Calculated properties

B3LYP-D4/C-PCM with no outer waters gives aqueous [SiO(C7H4O3)(OH)2]²⁻ (tetrahedral, singlet, ligand bound by 1 phenolic O; ligand, in any protonation state: salicylate) an oxygen–hydrogen bond length for the most positive hydrogen of 0.968 angstrom, a zero-point energy of 340.0 kJ/mol and a number of atoms coordinated to Si of 4.

transition-state theory on rev-vdW-DF2//r2SCAN+rVV10 predicts that the reaction NH2(g) + H* → NH3(g) (abstraction by a radical) at a surface Si atom on H-covered 3C-SiC(001)-2×1 (1.52 nm² cell) (remark: r2SCAN+rVV10 missed its lab check on barriers; a higher saddle may lie on the way; an electron probably moves on adsorption; other bonds change too; the surface has already gained unpaired spins) has a common logarithm of the rate constant in s⁻¹ for the adsorbed reactant to cross the barrier at 1100 °C of 10.1, a common logarithm of the rate constant in s⁻¹ for the adsorbed reactant to cross the barrier at 1350 °C of 11.1 and a common logarithm of the rate constant in s⁻¹ for the adsorbed reactant to cross the barrier at 1600 °C of 11.8.

r2SCAN predicts that Sc diffusing by the vacancy mechanism in Ti [P6_3/mmc, hexagonal] (Ti-site substitutional–vacancy pair, vacancy also on the Ti site) (remark: not checked against measurements; a structure wasn't relaxed in its final electronic state) has an E_m (3D) of 0.55 eV, a highest transition-state energy among the impurity hops, referenced to the ground-state impurity–vacancy complex of 0.29 eV and an impurity–vacancy binding energy (positive if attractive) of 0.17 eV.

B3LYP-D4/C-PCM predicts that the third transition state in the aqueous cleavage of the In-O bond of In(OH)2(H2O)-OSi(OH)3 (a cluster model of a silicate of In) by HF2⁻ (3 further explicit waters, etchant at 1 mol/L, a path on which the metal first binds the new group; at this point: 2 H transfers) has an In–O distance to the leaving group of 2.243 angstrom and an imaginary frequency magnitude of 1001 cm⁻¹.

rev-vdW-DF2 gives an ordered monolayer of the phosphonic acid C7H9O3P (R-PO(OH)2 → RPO3H* + ½ H2, R = benzyl) on pristine (111) facet of Ni (molecules packed at 3.21 per nm², 1 to a cell) (remark: not checked against measurements) a reaction energy per molecule relative to the uncoated surface and gas-phase molecules (negative = favorable) of -1.87 eV, a grafting energy per unit area from the vapour onto the ungrafted surface (negative = favourable) of -6.0 eV/nm² and a substrate workfunction (WF) before SAM deposition of 5.36 eV.

r2SCAN predicts that the Mg_i defect in diamond (C) (charge state -2) has a nearest-neighbor Mg–C distance of 1.81 angstrom, a spring constant for stretching between magnesium and the closest carbon atom of 24.3 eV/Å², a Mg–C distance to the 2nd nearest C atom of 1.83 angstrom, a Mg–C stretching force constant for the 2nd nearest C atom of 23.5 eV/Å², a distance between Mg and its 3rd closest C neighbor of 1.86 angstrom and a Mg–C stretching force constant for the 3rd nearest C atom of 20.8 eV/Å².

ωB97M-V/SMD//B3LYP-D4 with 12 explicit outer waters predicts that the formation of [As(C3H3O4)2(OH)4]⁻ from [As(C3H2O4)(OH)4]⁻ and C3H4O4 in water (ligand, in any protonation state: malonate) (remark: not checked against measurements, and ωB97M-V/SMD's mean absolute error on binding constants is 2.5 log units) has a log K at 25 °C of -0.3 and a Δ_rG° at 25 °C of 1.7 kJ/mol.

DD-r2SCAN gives the V_Si-P_Ge complex in zinc-blende SiGe [F-43m, cubic] (ordered alloy, total magnetic moment 2 μB for q = -1 and 1 μB for q = -2) (remark: the spin is unsure; such values missed their lab check) a vertical optical emission energy, conduction band to defect, charge -1 before capture of 0.09 eV, a vertical excitation energy from the defect level to the CBM, initial charge state -2 of 0.39 eV, a photon energy of vertical emission on hole capture at charge -2, if radiative of 0.70 eV and a vertical optical ionization energy, hole to the valence band, initial charge state -1 of 1.01 eV.

r2SCAN predicts that cleavage fracture on a (100) plane decorated with La_Cu substitutional defects in Cu [Fm-3m, cubic] (3.92 La atoms/nm² (1 per 4 primitive surface cells), charge-neutral supercell, cleaved between atomic layers 1.79 Å apart) has a rigid decohesion energy at an opening of 0.25 Å of 0.168 J/m^2, a rigid decohesion energy at an opening of 0.45 Å of 0.438 J/m^2, a rigid decohesion energy at an opening of 0.65 Å of 0.752 J/m^2, a rigid decohesion energy at an opening of 0.9 Å of 1.139 J/m^2, a rigid decohesion energy at an opening of 1.4 Å of 1.756 J/m^2 and a rigid decohesion energy at an opening of 2.2 Å of 2.283 J/m^2.

HSE06 on r2SCAN geometries predicts that a Ga atom (bonded to 4 O; 3.96 Å from the defect) at interstitial H (charge +1; as a hydroxyl; nearest metals Ga at 2.2 Å, In at 2.6 Å, In at 2.6 Å, In at 2.7 Å and In at 2.7 Å) in non-crystalline In-Ga oxide of metal composition In:Ga = 3:1 (remark: such values missed their lab check; a learned potential made the glass) has a nuclear quadrupole coupling constant C_Q of ⁷¹Ga of -14.9 MHz.

r2SCAN+rVV10 predicts that the reaction Zn(C2H5)2(g) → ZnC2H5* + C2H5* (dissociative adsorption; ZnC2H5 goes to the Sb atom and C2H5 to the Ga atom) at two bonded surface atoms (bare Ga and bare Sb) on bare GaSb(110) surface (surface supercell of 1.58 nm²) has a d(Zn–Sb) at the TS (bond formed) of 2.78 angstrom, a d(C–Ga) at the TS (bond formed) of 2.17 angstrom, a transition-state interatomic distance of the Zn–C bond broken in the reaction of 2.27 angstrom and a ν_i(TS), lower bound of 35 cm⁻¹.

rev-vdW-DF2 predicts that solid Lu(C13H32N3Si2)(hmds)2 (C13H32N3Si2 has SMILES CC(C)N=C([N-]C(C)C)N([Si](C)(C)C)[Si](C)(C)C) (hypothetical molecular crystal, P21/c, primitive cell containing 4 f.u., structure prototype: the Ce analog) has an average Lu-N bond distance of 2.226 angstrom, a min. intermol. H-H dist. of 2.14 angstrom, a shortest intermolecular C···H distance of 2.72 angstrom and a min. intermol. C-C dist. of 3.59 angstrom.

rev-vdW-DF2 predicts that the reaction HCOOH* → HCO* + OH* on Ru(0001) precovered with 9.8 O per nm² (1.02 nm² cell) (remark: the barrier may be too high, as the path starts above the reactants' lowest state; the layer rearranges into a higher form than its reference, and a lower one may exist) has a breaking C-O bond distance at the TS of 2.09 angstrom, an imaginary frequency of the transition state (magnitude, rigid slab) of 195 cm⁻¹, a Bader charge on the adsorbate in the transition state (net) of -0.56 e and a ZPE(TS) − ZPE(reactant state) of -0.07 eV.

r2SCAN gives a substrate-free layer, 1.83 nm thick, parallel to the (112) plane of TiAl3 [I4/mmm, tetragonal] (D0₂₂ structure, 8 atomic layers) (remark: this method missed its lab check on elements' work functions; magnetic here, unlike the bulk, perhaps spuriously) a work function of 4.17 eV.

transition-state theory with Eckart tunneling on PBE0-D3(BJ)//ωB97X-D3(BJ) gives the silyl-transfer reaction SiH2I2 + SiH2Cl2 → SiH2ISiHCl2 + HI in the gas phase (remark: not checked against measurements) a log10 k_HPL at 100 °C (k in cm³/molecule/s) of -40.4, a log10 k_HPL at 200 °C (k in cm³/molecule/s) of -34.9, a log10 k_HPL at 300 °C (k in cm³/molecule/s) of -31.3 and a log10 k_HPL at 400 °C (k in cm³/molecule/s) of -28.8.

r2SCAN gives Mn migration by the vacancy mechanism in ZrSi2 [Cmcm] (on Zr's site, paired with a vacancy of Zr, axes c < a < b) (remark: not checked against measurements; activation energies built on it missed their lab check) an E_m along [100] of 3.86 eV, an in-plane (010) migration barrier, upper bound of 3.98 eV, an upper bound on the migration barrier for three-dimensional diffusion of 5.18 eV and a highest transition-state energy among the impurity hops, referenced to the ground-state impurity–vacancy complex of 2.27 eV.

optB88-vdW//rev-vdW-DF2 predicts that H2* → 2 H* on Al-terminated RuAl(100) at 5.6 I nm⁻² precoverage (A = 1.07 nm²) (remark: the same calculation in rev-vdW-DF2 missed its lab check on clean surfaces' barriers) has an activation barrier for the back reaction starting from separately adsorbed products of 1.18 eV, an E_TS relative to the gas-phase reactant of 0.89 eV and a transition-state destabilisation relative to the clean surface, both energies referenced to the gas (positive = less stable) of 0.03 eV.

r2SCAN molecular dynamics gives one impact of a neutral 50 eV Ar atom on Si(111)-H (one H per top Si atom) with Cl substituted for H at 5.2 nm⁻² (normal incidence at 0 K, aimed 0.1 Å off the highest Si, the path missing an H 1.5 Å above the top by 0.10 Å and a top-level Si by 0.10 Å) (remark: one trajectory, not a mean) a final kinetic energy E_k of the atoms left behind after a 454 fs simulation of 2.80 eV, a ΔE_pot(t_end = 454 fs) of 12.02 eV and a dissipated energy E_diss from damping that mimics the surrounding solid (end of run, 454 fs) of 21.02 eV.

PBEsol predicts that the band of the torsion of NH2 bonded to Hf (mixed with the wag of NH2 bonded to Hf; rock of NH2 bonded to Hf; one mode per cell) at the reacting site after the step N-Hf(NH2)(NEtMe)2* + NH3 → N-Hf(NH2)2(NEtMe)* + HNEtMe (earlier: Hf(NEtMe)4 binds at N-H and loses NEtMe as HNEtMe, then NH3 replaces the grafted group's NEtMe with NH2, releasing HNEtMe) on β-Si3N4(0001) with 6.0 NH2 and 6.0 NH per nm² (1.5 nm² cell) (remark: such values missed their lab check in r2SCAN+rVV10; the product may have lower forms; less sure, as it couples to atoms that were held) has a harmonic wavenumber of 440 cm⁻¹.

harmonic transition-state theory on optB88-vdW//rev-vdW-DF2 gives the reaction TiBr4* + SiI3* → TiBr3* + SiBrI3* on Si-terminated TiSi(210) (axes b < c < a) (remark: the same calculation in rev-vdW-DF2 missed its lab check on barriers; an adsorbate has partly split; close to its periodic image, so may depend on the cell's size) a base-10 logarithm of the per-site forward rate constant in s⁻¹ at 200 °C and unit coverages of 0.5, a base-10 logarithm of the per-site forward rate constant in s⁻¹ at 300 °C and unit coverages of 2.6, a base-10 logarithm of the per-site forward rate constant in s⁻¹ at 400 °C and unit coverages of 4.0 and a log₁₀(k_−1/s⁻¹), reverse step, per site with θ = 1 for each reacting adsorbate, T = 300 °C of 5.8.

HISS + one-dimensional multiphonon theory with HSE06 coupling predicts that the Cl_O defect in cubic Y2O3 [Ia-3, cubic] (net spin moment: 1 μB for charge 0, 2 μB for charge -1) (remark: such values missed their lab check badly, and real capture can be far faster) has a direct multiphonon electron capture cross-section at 300 K, charge state 0 of 9.7e-16 cm².

PBE0-D4//rev-vdW-DF2 predicts that solid Sn(C12H28NP2SeTe)2 (C12H28NP2SeTe has SMILES CC(C)P(=[Se])(N=P([Te-])(C(C)C)C(C)C)C(C)C) (P21/c phase, molecular solid, 4 formula units in each primitive cell) (remark: the same calculation in rev-vdW-DF2 missed its lab check on differences between like compounds) has a sublimation energy excluding zero-point and thermal contributions of 191.2 kJ/mol, a subl. enthalpy (298 K, ΔE_static − 2RT approximation) of 186.2 kJ/mol and a dispersion component (D4) of the static energy of sublimation of 215.2 kJ/mol.

HSE06 ΔSCF on r2SCAN geometries predicts that an O atom (neighbours Zn at 1.86 Å (which has 3 O), Zn at 1.95 Å (4 O), Zn at 2.02 Å (4 O), Zn at 2.12 Å (5 O); 2.69 Å from the defect) at an O vacancy (charge +2; the missing O was bonded to 1 In and 3 Zn; nearest metals Zn at 2.2 Å, Zn at 2.4 Å, Zn at 2.4 Å, In at 2.6 Å and Zn at 3.1 Å) in non-crystalline In-Zn oxide of metal composition In:Zn = 1:3 (remark: not checked against measurements; a learned potential made the glass; without the cell's charged background, about 0.2 eV higher per unit of positive charge) has an O 1s core-level binding energy shift relative to the O average in the defect-free film of 0.09 eV.

HISS gives Mn on Ti's site in anatase TiO2 [I41/amd] (net spin 3 μB at charge 0 and 4 μB at charge -1) (remark: the host also self-traps holes; such values missed their lab check) a spectral width of the emission at T = 0 K (h⁺ capture, initial q = -1) of 0.63 eV.

binary-encounter-Bethe (BEB) theory on G0W0 levels//ωB97X-D3(BJ) predicts that gaseous W(PF3) (name: (trifluorophosphine)tungsten) (remark: not checked against measurements; a ground state's spin is unsure) has a peak electron-impact total ionization cross section (TICS) of 13.9 Å² and an electron ionization (EI) cross-section peak energy of 76 eV.

RPBE-D3//r2SCAN+rVV10 predicts that CF2 on the clean SrO-terminated tetragonal SrTiO3(001) surface (0.83 intact molecules per nm²) (remark: not checked against measurements; partly dissociated, with a bond stretched by over 18%; the real surface's reconstruction is left out; at best metastable, as a reacted form is lower in r2SCAN+rVV10) has an energy of adsorption, negative when adsorption is favorable of -2.76 eV.

r2SCAN-D4//ωB97X-D3(BJ) predicts that the RC for the gas-phase protolysis MoOCl3 + (CH3)3CNH2 → MoO((CH3)3CNH)Cl2 + HCl (2S+1 = 2) (remark: not checked against measurements) has an enthalpy at 298 K with respect to the infinitely separated reactants of -139.5 kJ/mol.

LAK on r2SCAN geometries predicts that an O atom (bonded to 2 In and 2 Ga; 3.67 Å from the defect) at an O vacancy (charge 0; the missing O was bonded to 2 In and 2 Ga; nearest metals Ga at 1.3 Å, In at 1.9 Å, In at 2.2 Å, Ga at 2.6 Å and Ga at 3.6 Å) in non-crystalline In-Ga oxide of metal composition In:Ga = 1:1 (remark: such values missed their lab check; a learned potential made the glass) has an oxygen-17 quadrupolar coupling C_Q of -2.33 MHz.

LDA + Kubo-Greenwood on PBEsol geometries gives randomly distributed Co_Si substitutional defects in CoSi2 [Fm-3m, cubic] (defect site fraction 2.9/100 overall, 4% on Si sites, FM initial guess, static ions, mean over x, y and z, σ = σ_↑ + σ_↓) (remark: spin mixing could raise it) a residual electrical resistivity of 76.9 μΩ cm and a ratio of residual resistivity ρ_0 to defect content of 27 μΩ cm per % of sites.

r2SCAN gives an O vacancy near the interface of HfO2 on In-terminated InP(001) (1.2 Å into the amorphous HfO2 from interface 1, the upper cation-terminated (001) face of InP against HfO2, at a site bonded to 2 Hf + 1 In) (remark: one site in one model; a nearby site is lower; a lower state of another sort isn't counted; a lower structure may be missing; the same calculation in HSE06 missed its lab check) a disproportionation energy U_eff for 2 D^q → D^(q+1) + D^(q−1), q = +1 of -0.14 eV.

HSE06 ΔSCF on r2SCAN geometries predicts that an O atom (neighbours Ga at 1.91 Å (which has 4 O), Zn at 1.92 Å (4 O), Zn at 1.98 Å (4 O), Zn at 2.17 Å (4 O); 3.84 Å from the defect) at an O vacancy (charge 0; the missing O was bonded to 2 Ga and 1 Zn; nearest metals Ga at 1.5 Å, Ga at 1.7 Å, Ga at 3.5 Å, Ga at 3.6 Å and Zn at 3.6 Å) in non-crystalline Ga-Zn oxide of metal composition Ga:Zn = 1:1 (remark: not checked against measurements; a learned potential made the glass; includes a lasting rearrangement of the glass) has an O 1s core-level binding energy shift relative to the O average in the defect-free film of -0.25 eV.

r2SCAN ΔSCF on r2SCAN+rVV10 geometries gives a Ru atom (bonded to 6 C, and to 4 W of the surface) of intact adsorbed RuCp2 on pristine tungsten (110) substrate (adsorption density 0.88 nm⁻²) (remark: its lab check passed, but had no case like this; partly dissociated, with a bond stretched by over 18%; its calibration, in a metal, may not carry over; less sure for a transition metal in a compound) a BE(Ru 3d5/2) relative to the Fermi edge with single-line experimental calibration of 279.81 eV.